Calculated properties

When Y<sub>4</sub>InSe<sub>2</sub>S in I4/mmm, #139 is calculated with HSE, the polycrystalline transverse sound velocity is 2.832 km/s and the elastic Debye temperature θ<sub>D</sub> is 321.5 K.
We ran MACE-MPA-0 (machine-learned potential) on Mn<sub>2</sub>Ni<sub>12</sub>AlCd in I4/mmm, #139 and found that its polycrystalline transverse sound velocity is 3.107 km/s and its elastic Debye temperature θ<sub>D</sub> is 453.7 K.
We ran SevenNet-l3i5 (machine-learned potential) on Mo<sub>3</sub>AsP<sub>2</sub> in R32, #155 and found that its polycrystalline transverse sound velocity is 2.984 km/s and its elastic Debye temperature θ<sub>D</sub> is 402.2 K.
We ran PET-OMat-S (machine-learned potential) on Nb5VCoRh in Pmm2 and found that its polycrystalline transverse sound velocity is 3.189 km/s and its elastic Debye temperature θ<sub>D</sub> is 418.3 K.